We ran PBEsol+D3 on H<sub>12</sub>CuSnN<sub>2</sub>O<sub>6</sub> (P-1) ((100) biaxial strain, ε = +1.5%) and found that its net magnetic moment is 0.05 μB/atom.

When a two-dimensional (2D) nanosheet of Sc<sub>2</sub>Pb<sub>2</sub>S<sub>5</sub> is calculated with r²SCAN, the ionization energy is 6.48 eV.